Simulation summary

We ran DFT-r2SCAN on the (110) surface of MoNiCu2 (P4mm) (7.3 Å film) and found that its near-Fermi-level density of states (DOS, window half-width ≈ 0.2 eV) is 0.666 states/eV per atom.
We ran DFT-HSE06 on RbAg2AuSe2 (C2/m) and found that its elastic Debye temperature θD is 104.0 K.
When ZnAl2Se2S2 (P-42m) is calculated with DFT-HSE06, the calculated energy band gap is 3.29 eV.
When InGa3P3Sb (Pm) is calculated with DFT-HSE06, the calculated largest gap near EF is 0.579 eV and the calculated electronic gap between occupied and empty levels is 0.579 eV.
When Cu substituting for Fe in FeB4 (Pnnm) (1 in 8) is calculated with rev-vdW-DF2, the near-Fermi-level density of states (DOS, window half-width ≈ 0.4 eV) is 0.343 states/eV per atom.
When a neutral Se vacancy (4-fold site) in Co9Se8 (I4/mmm) (34-atom cell) is calculated with DFT-PBEsol, the mean outward displacement of first-shell atoms from the defect site is -0.593 Å and the displacement d_max of the most displaced host atom is 0.598 Å.
When Sr2Ca6SiGe3 (Pm) is calculated with DFT-r2SCAN, the E_f is -0.67 eV atom⁻¹.
We ran DFT-PBEsol on the (110) surface of Ti5Co4Al (P4/mmm) (6.1 Å film) and found that its surface energy γ is 1.96 J/m^2.
We ran r2SCAN+SOC on the (100) surface of BaAg2SnS2Se2 (C2) (12.3 Å film) and found that its conduction band minimum below the vacuum level is 3.93 eV.
When RbK2LaI6 (R3) is calculated with SCAN+rVV10, the calculated largest gap near EF is 3.833 eV and the calculated electronic gap between occupied and empty levels is 3.833 eV.
When the (010) surface of Sc3SiTe2 (C2/m) (18.0 Å film) is calculated with r2SCAN+SOC (remark: doubtful: it includes the strain energy of another functional's geometry), the surface energy γ is 1.41 J/m^2.
When the point defect Nb_Zr (6-fold site) in Sc2Zr3C4 (C2/m) (1 in 9) is calculated with r2SCAN+SOC, the substitution energy E_sub is 0.18 eV.
When Rb2IBrF2 (Cmcm) is calculated with WC (remark: doubtful: it includes the strain energy of another functional's geometry), the E_f is -1.88 eV atom⁻¹.
When the neutral point defect O_i in LiLuNiSn (F-43m) (32-atom cell, from the pure elements) is calculated with WC (remark: doubtful: it includes the strain energy of another functional's geometry), the E_f is -2.48 eV.
We ran DFT-HSE06 on the (100) surface of V2GeO6 (C2/m) (13.8 Å film) (remark: doubtful: it includes the strain energy of another functional's geometry) and found that its surface energy γ is 0.54 J/m^2.
We ran r2SCAN+D3(BJ) on In3Se2S (P3m1) and found that its a is 3.975 Å and its length of lattice vector c is 24.93 Å.